Calculated properties

When Cs1 Hg1 Rb1 Te1 (F-43m) is calculated with TM, the computed widest gap near the Fermi level is 1.960 eV and the computed gap between filled and empty levels is 1.960 eV. When Cr1 F5 Rb2 (P4/mmm) is calculated with r2SCAN meta-GGA, the computed widest gap near the Fermi level is 2.797 eV and the computed gap between filled and empty levels is 2.797 eV.